First-principles data

## regular O atom near the interface of HfO2/SiO2 on Si(001), 1.0 Å into the amorphous SiO2 from interface 1, the upper (001) face of Si against SiO2, total charge +1, reaction: H in a bond of the channel → H on the interface's O
HSE results
remark: one path at one site in one model; not checked against measurements
reverse reaction barrier: 1.25 eV

## stepped Si(001)-(2×1) with nonrebonded SB steps, H-terminated except at the reaction site, reaction CH3* + H* → CH4(g) (recombinative desorption) at two neighbouring atoms of a step's edge (Si-CH3 and Si-H), 4.73 nm² surface cell
rev-vdW-DF2//r²SCAN+rVV10 results
remark: r2SCAN+rVV10 missed its lab check on barriers; a spin crossing wasn't calculated; a state with two lone dangling bonds may have a lower, spin-polarized form; its electronic state is in doubt
reverse barrier from the adsorbed products: 1.00 eV

## bare bixbyite In2O3(111), reaction Hf(NMe2)4 → Hf(NMe2)3* + NMe2* (dissociative adsorption), 1.78 nm² surface cell
r²SCAN+rVV10 results
remark: this method missed its lab check on barriers; a higher saddle may lie on the way; charge probably enters the slab's conduction band, so it's sensitive to the k-mesh and method; the saddle covers only a later part of the step
activation energy of the reverse reaction: 1.11 eV

## hydrogen-terminated 4H-SiC(0001) with one Si-H bond per top-layer Si atom, etch step (*C)2SiF2 + HF(g) → (*C)SiF3 + *CH (HF breaking the Si-C back bond; once the site has reacted with 1 HF), 0.98 nm² surface cell
HSE06-D3(BJ)//r²SCAN+rVV10 results
remark: r2SCAN+rVV10 missed its lab check on barriers; on the hexagonally stacked one of this polytype's two terraces; other bonds change too
reverse barrier height: 2.78 eV

## N DB with two Si back bonds and one Al back bond near the Si3N4/Al0.25Ga0.75N interfaces on the polar faces, 1.2 Å into the amorphous Si3N4 from interface 1, the metal face, (0001), of Al0.25Ga0.75N against Si3N4, total charge 0, reaction: N• + H2 → N-H + H
RPBE results
remark: one path at one site in one model; the released atom ends up bonded, not free; an end point may not be fully relaxed; not checked against measurements
reverse reaction barrier: 0.48 eV

## O vacancy in the vicinity of the a-In3GaZn2O8/a-HfO2 interface, 1.2 Å into the amorphous In3GaZn2O8 from interface 1, total charge +1, reaction: H in the O vacancy → the vacancy + H on a nearby anion
r²SCAN results
remark: one path at one site in one model; the products have a lower arrangement; not checked against measurements
reverse reaction barrier: 0.65 eV
reaction energy ΔE_r (E_FS − E_IS): 0.19 eV

## regular network O atom close to the interface of amorphous SiO2 on amorphous InGaZnO4, 3.3 Å into the amorphous InGaZnO4 from interface 1, total charge +1, reaction: O-H → H on another O, sought towards the channel's middle
HISS results
remark: one path at one site in one model; may include a change elsewhere in the stack; the products have a lower arrangement; not checked against measurements
reverse reaction barrier: 0.57 eV
reaction energy ΔE_r (E_FS − E_IS): -0.29 eV

## O vacancy in the vicinity of the a-In2O3/a-HfO2 interface, 2.6 Å into the amorphous In2O3 from interface 2, total charge 0, reaction: the O vacancy + H2 → 2 H on its cations
r²SCAN results
remark: one path at one site in one model; may include a change elsewhere in the stack; not checked against measurements
reverse reaction barrier: 1.13 eV

## near-interface Si dangling bond with two C and one N back-bonds at nitrided SiO2 on 4H-SiC(11-20), 0.6 Å into the 4H-SiC from interface 1, total charge 0, reaction: Si-H + H′2 → Si-H′ + HH′
HISS results
remark: one path at one site in one model; an end point may not be fully relaxed; the same calculation in HSE06 missed its lab check
reverse reaction barrier: 2.00 eV

## an O vacancy near the interface of amorphous Al2O3 on amorphous InGa3Zn2O8, 1.7 Å into the amorphous InGa3Zn2O8 from interface 2, total charge +1, reaction: H in the O vacancy → the vacancy + H on a nearby anion
HSE results
remark: one path at one site in one model; an end point may not be fully relaxed; the path dips below its end; not checked against measurements
reverse reaction barrier: 1.59 eV
reaction energy ΔE_r (E_FS − E_IS): 0.16 eV

## bare amorphous HfO2, etch step *HfBr3 + HBr(g) → *HfBr3-Br + H (on 1 O) (HBr splitting its H-Br bond; once the site has reacted with 3 HBr), 1.19 nm² cell
rev-vdW-DF2//r²SCAN+rVV10 results
remark: not checked against measurements; a higher saddle may lie on the way; a lower path may exist; a surface atom is also pulled from its site; one patch of a glass that a learned potential made; other bonds change too; the product isn't quite the equation's; the saddle covers only a later part of the step; the saddle covers only part of the step; the saddle may be that of another motion
activation energy of the reverse reaction: 0.71 eV

## regular network O atom close to the interface of amorphous HfO2 on amorphous InGa3Zn2O8, 0.9 Å into the amorphous HfO2 from interface 2, total charge +1, reaction: O-H → H on another O, sought towards the channel's middle
r²SCAN results
remark: one path at one site in one model; not checked against measurements
reverse reaction barrier: 0.67 eV

## Si4O5N2 on Si(001), Si dangling bond (backed by three Si, a model of the Pb1 centre) near the interface, 1.0 Å into the Si from interface 2, total charge +1, reaction: Si-H + H in a bond of the channel → bare Si + H2
HSE results
remark: one path at one site in one model; the H2 is bound to the site; this method missed its lab check
reverse reaction barrier: 0.49 eV

## hydroxylated (0001) surface of α-Al2O3 with a bridging OH density of 15.3 nm⁻², reaction O-H* + HfCl4 → O-HfCl3* + HCl (first ligand exchange), 1.37 nm² surface cell
r²SCAN+rVV10 results
remark: this method missed its lab check on barriers; other bonds change too
reverse barrier from the adsorbed products: 0.89 eV

## a Si dangling bond (backed by two Si and one Ge) near the interface of HfO2/SiO2 on Si0.5Ge0.5(001) strained to Si, 0.6 Å into the Si0.5Ge0.5 from interface 4, the lower (001) face of Si0.5Ge0.5 against SiO2, total charge 0, reaction: Si• + H2 → Si-H + H
HISS results
remark: one path at one site in one model; the released atom ends up bonded, not free; more than one step, with one saddle converged; the products have a lower arrangement; the same calculation in HSE06 missed its lab check
reverse reaction barrier: 0.77 eV

## (101) surface of α-cristobalite SiO2 with a single-silanol density of 4.9 nm⁻², etch step (*O)3Hf(OH) + HF(g) → (*O)3HfF + H2O(g) (HF replacing OH; Hf in place of the reacting Si atom), 1.63 nm² surface cell
rev-vdW-DF2//r²SCAN+rVV10 results
remark: r2SCAN+rVV10 missed its lab check on barriers; a barrierless path may exist; a higher saddle may lie on the way; the saddle covers only a later part of the step; the saddle covers only part of the step
reverse barrier from the adsorbed products: 0.07 eV